First-principles data

Crystal	Symmetry	System	Method	Result
D8m pentatungsten trisilicide	-	under 3 GPa pressure	r2SCAN meta-GGA	DOS within ~0.4 eV of EF 0.523 states/eV per atom
NbTa3C2	No. 12	biaxially strained by -1.5% in the (001) plane	GGA-PBEsol	DOS within ~0.4 eV of EF 0.332 states/eV per atom; strain-induced change in total energy 10.41 meV/atom; avg. in-plane stress (+ = tension) -8.004 GPa